First-principles data

r2SCAN run on PrZn5 (space group P6/mmm) finished: superconducting gap without 4f moments = 0.18 meV, gap spread without 4f moments = 76 %, London penetration depth without 4f moments = 55 nm, coherence length without 4f moments = 480 nm, Sommerfeld coefficient with phonon enhancement = 7.2 mJ/(K² mol of formula units), states of both spins at Fermi level = 0.33 per eV per atom
r2SCAN run on ErOs2Si2 (space group I4/mmm) finished: superconducting gap without 4f moments = 0.020 meV, London penetration depth without 4f moments = 48 nm, coherence length without 4f moments = 4200 nm, Sommerfeld coefficient with phonon enhancement = 8.0 mJ/(K² mol of formula units), states of both spins at Fermi level = 0.50 per eV per atom, plasma energy = 4.8 eV
r2SCAN run on SmPtP (space group P-6m2) finished: superconducting gap without 4f moments = 0.063 meV, London penetration depth without 4f moments = 61 nm, coherence length without 4f moments = 1200 nm, Sommerfeld coefficient with phonon enhancement = 4.5 mJ/(K² mol of formula units), states of both spins at Fermi level = 0.44 per eV per atom, plasma energy = 3.9 eV
r2SCAN run on DyCd2 (space group P6/mmm) finished: superconducting gap without 4f moments = 0.25 meV, gap spread without 4f moments = 76 %, London penetration depth without 4f moments = 47 nm, coherence length without 4f moments = 320 nm, Sommerfeld coefficient with phonon enhancement = 7.7 mJ/(K² mol of formula units), states of both spins at Fermi level = 0.66 per eV per atom